Crystal, Case, Theory, Remark, Transition-state energy (relative to the separated reactants) [eV], Reverse barrier (from the adsorbed products) [eV], "Overall barrier (largest rise from any state to a later one, desorption included) [eV]"
α-cristobalite SiO2(101) with single silanols (one OH per surface Si) at 4.9 per nm², "reaction O-Mo(NtBu)2(NMe2)* + H → O-Mo(NtBu)2* + HNMe2 (ligand's removal by a hydrogen atom; following O-H* + Mo(NtBu)2(NMe2)2 → O-Mo(NtBu)2(NMe2)* + HNMe2; the grafted Mo is bonded to one O of the surface), 1.63 nm² cell", ωB97M-V//r2SCAN+rVV10, not checked against measurements, -0.59, 1.88, 1.51